ZrHf3Sb2As2 (P3m1)
functional: HSE06
density of states within about 0.4 eV of the Fermi level: 0.222 states/eV per atom

NbZr3CN3 (Amm2)
functional: r2SCAN
bulk modulus: 264 GPa

ScHTeSe (Cmc2_1)
functional: MACE-MPA-0+D3(BJ) (machine-learned potential)
remark: doubtful: it relaxed to a cell whose proportions differ from the given one's by over 8%
energy of formation: -0.89 eV per atom

RhMgCa2O6 (R-3), with the lattice vectors of Sr2MgRhO6
functional: PBEsol+DMFT
largest lasting moment of a d shell in the paramagnet: 1.680 μB
largest instantaneous moment of a d shell: 2.168 μB

K2NiF4-type SnSr2O4 (I4/mmm), under 3 GPa
functional: PBEsol
mean electron mass: 0.35 electron masses

Ni3Pt5Co2Si5 (R3m)
functional: r2SCAN+rVV10
calculated band gap: 0.00 eV

CdPd2MgSr (I-4m2)
functional: PET-MAD-S 1.6 (machine-learned potential)
volume: 22.2 Å³ per atom

Pt2CoSc3 (P4/mmm), under 4 GPa
functional: PBEsol
volume: 16.0 Å³ per atom

CCl3F3Sn (C2/m)
functional: BEEF-vdW
mean electron mass: 2.26 electron masses

Al4Rh2Fe (I4/mmm)
functional: PBEsol
elastic constant C33: 264.4 GPa
elastic constant C44: 108.6 GPa
Poisson's ratio (Hill average): 0.266
longitudinal speed of sound in a polycrystal: 6.891 km/s
transverse speed of sound in a polycrystal: 3.889 km/s
elastic Debye temperature: 533.8 K

PtSn4-type Sn4Ir, uniaxial strain ε = +2% along [001]
functional: vdW-DF2
remark: doubtful
density of states within about 0.2 eV of the Fermi level: 0.425 states/eV per atom

RuZr6O (P-1)
functional: r2SCAN
lattice constant a: 5.057 Å
lattice constant b: 5.728 Å
lattice constant c: 5.845 Å
density: 7.195 g/cm³
mean distance to the nearest neighbour: 2.321 Å

ZnGdAsO (P4/nmm)
functional: PBEsol
volume: 17.0 Å³ per atom

Ag3KRb2Sb2 (R-3m)
functional: HSE06
calculated band gap: 1.85 eV

Zn6AuRuSr2 (C2/m)
functional: PBEsol
density of states within about 0.2 eV of the Fermi level: 0.439 states/eV per atom

Ge4SnS3Te2 (R3m)
functional: r2SCAN+rVV10
volume: 23.9 Å³ per atom

Sn2Co4MnTi (P4/nmm)
functional: AM05
net moment: 0.87 μB per atom

InGa2AlSb4 (P-42m)
functional: HSE06
calculated smallest direct gap: 0.827 eV
elastic constant C44: 39.73 GPa
Poisson's ratio (Hill average): 0.253
Vickers hardness (empirical estimate): 4.742 GPa
longitudinal speed of sound in a polycrystal: 4.261 km/s
transverse speed of sound in a polycrystal: 2.449 km/s

Mo6Ti7 (R-3m), (0001) in-plane biaxial strain of +0.75%
functional: r2SCAN
volume: 16.8 Å³ per atom

C54 TiSi2
functional: PBEsol
density of states within about 0.2 eV of the Fermi level: 0.365 states/eV per atom

Rb6H4ClF (C2/m)
functional: PBEsol
volume: 26.9 Å³ per atom

BaLaFeRuO6 (I-4)
functional: r2SCAN
volume: 12.6 Å³ per atom

TiCaGe2O7 (C2), (001) in-plane biaxial strain of -0.5%
functional: HSE06
longest distance from O to its first shell of neighbours: 1.922 Å
strain normal to the (001) plane: 0.493 %

Al2Ga2PAs3 (P3m1)
functional: MACE-MPA-0 (machine-learned potential)
energy of formation: -0.44 eV per atom

AlFeRu2 (Fm-3m), (110) in-plane biaxial strain of +1.6%
functional: PBEsol+DMFT
remark: not the ground state
largest lasting moment of a d shell in the paramagnet: 2.539 μB
largest instantaneous moment of a d shell: 2.790 μB

Zr3HfSe6Te2 (P3m1)
functional: TPSS
remark: doubtful: it includes the strain energy of another functional's geometry
energy of formation: -1.27 eV per atom

C7H12Cl6N6O6 (C2), under 2 GPa
functional: r2SCAN+D3(BJ)
longest distance from C to its first shell of neighbours: 1.787 Å
change in volume: -8.814 %

GaCuMn2N (P4/mmm)
functional: WC
remark: not the ground state; doubtful: it includes the strain energy of another functional's geometry
energy of formation: -0.20 eV per atom

TiSn3S7Te (P3m1), +1.2% uniaxial strain along [11-20]
functional: LDA
remark: doubtful: the average over energy may be far from the value at the Fermi level itself, and can even change the other way
density of states within about 0.4 eV of the Fermi level: 0.304 states/eV per atom

Sn2IrRhBa (I-4m2), (100) in-plane biaxial strain of -1.2%
functional: r2SCAN
volume: 23.8 Å³ per atom

Cs2La2Bi2S (I4/mmm), on the lattice of Cs2Lu2Bi2S
functional: SOGGA
density of states within about 0.2 eV of the Fermi level: 0.443 states/eV per atom

Al2CdZr (P4/mmm)
functional: HSE06
energy of formation: -0.41 eV per atom